With r2SCAN meta-GGA, we obtain for a Pd atom occupying an Al lattice site (next to 5 Al and 6 Cu) in η2-AlCu [#12] (1 out of 15) a substitution energy of -0.42 eV.
With DFT (PBEsol), we obtain for a Pd atom occupying a Cu lattice site in RuIrCuAl [#99] (1 out of 8) a substitution energy of -0.70 eV.
With PET-MAD-S 1.6 (machine-learned potential), we obtain for Ga substituting for Sn (next to 2 Ag, 1 Au and 3 Pd) in Pd3Au2AgSn6 [C2/m] (1 in 18) a substitution energy of 0.04 eV.
Calculations on Ca substituting for Sr in Sr2AgAuO4 [C2/m] (1 in 6) with DFT-LDA (remark: doubtful: it includes the strain energy of another functional's geometry) yield a substitution energy of -0.20 eV.
Calculations on an Al atom occupying a Cr lattice site in A15 Cr3Ge (1 out of 24) with DFT (PBEsol) yield a substitution energy of 0.84 eV.
With r2SCAN meta-GGA, we obtain for Sb substituting for Si in HfSiC2 [P-4m2] (1 in 8) a substitution energy of 2.23 eV.
Calculations on a Pb atom occupying a Sn lattice site (site 1 of 2) in La8Sn5P [#82] (1 out of 10) with PET-OMAD-S (machine-learned potential) yield a substitution energy of 0.37 eV.
Calculations on La substituting for Sr in SrCa2Cu2 [P4/mbm] (1 in 6) with DFT (PBEsol) yield a substitution energy of -0.07 eV.
Calculations on a P atom occupying a S lattice site (site 2 of 4) in ordered In0.375Ga0.625Se0.5S0.5 [#1] (1 out of 8) with DFT-LDA (remark: doubtful: it includes the strain energy of another functional's geometry) yield a substitution energy of 1.88 eV.
Calculations on a Cd atom occupying an Al lattice site (next to 6 Pt and 6 W) in WPtAl [#119] (1 out of 8) with r²SCAN+D3(BJ)-ATM (remark: doubtful: it includes the strain energy of another functional's geometry) yield a substitution energy of 1.95 eV.
With r2SCAN meta-GGA, we obtain for a Ga atom occupying a Nb lattice site (site 1 of 3) in pentaniobium trisilicide [#69] (1 out of 20) a substitution energy of 2.17 eV.
Calculations on a Cu atom occupying a Mn lattice site in Mn2Rh3Sb [#164] (1 out of 12) with rMS-RPBEl (remark: doubtful: it includes the strain energy of another functional's geometry) yield a substitution energy of 0.62 eV.